DFT results

Ga dangling bond (backed by three N) with Zn in place of the Ga near the interface of Al2O3 on Al0.25Ga0.75N(0001), 0.8 Å into the Al0.25Ga0.75N from interface 1, the Ga face, (0001), of Al0.25Ga0.75N against Al2O3
functional: HSE06
remark: one site in one model; a hybrid's energy for a metal is a doubtful reference; not checked against measurements
passivation reaction energy (negative if exothermic) exchanging atoms with hcp Zn and α-Ga (Fermi level at mid-gap of Al0.25Ga0.75N): 0.43 eV